Simulation summary

1. Sr<sub>2</sub>CdO<sub>3</sub> [P-3m1, No. 164], (10-10) surface, 9.2 Å thick film: HSE06 VBM depth below vacuum 4.82 eV
2. Sr<sub>2</sub>Ta<sub>2</sub>O<sub>7</sub> [C2/m, No. 12], (110) surface, 11.2 Å thick film: PBEsol VBM depth below vacuum 6.07 eV
3. RbAgO<sub>2</sub> [C2/c, No. 15], (100) surface, 6.5 Å thick film: r2SCAN VBM depth below vacuum 3.22 eV
4. Ba<sub>6</sub>PtS<sub>5</sub> [C2/m, No. 12], (010) surface, 6.7 Å thick film: rev-vdW-DF2 VBM depth below vacuum 3.52 eV
5. SrAuP [P6<sub>3</sub>/mmc, No. 194], (11-20) surface, 8.6 Å thick film: r2SCAN VBM depth below vacuum 3.63 eV
6. BaAuSbTe<sub>3</sub> [P2<sub>1</sub>/m, No. 11], (010) surface, 4.4 Å thick film: PBEsol VBM depth below vacuum 4.51 eV
7. CuCd2InSe4 [Cm], (010) surface, 8.4 Å film: PBEsol VBM depth below vacuum 5.08 eV
8. SrO2 [Cmcm], (100) surface, 7.7 Å film: r²SCAN+D3(BJ) VBM depth below vacuum 4.30 eV
9. InGa<sub>2</sub>B<sub>2</sub>P<sub>5</sub> [R3m, No. 160], (11-20) surface, 3.6 Å thick film: PBEsol VBM depth below vacuum 5.58 eV
10. Hf<sub>4</sub>ZrSe<sub>8</sub>Te<sub>2</sub>, two-dimensional (2D) nanosheet: PBEsol VBM depth below vacuum 5.12 eV
11. CaTlTeI, Se<sub>I</sub> defect in a sheet, site fraction 1/9: PBEsol (remark: doubtful) VBM depth below vacuum 5.90 eV
12. Ba<sub>2</sub>HfSe<sub>4</sub> [I4/mmm, No. 139], (100) surface, 5.1 Å thick film: r2SCAN VBM depth below vacuum 4.89 eV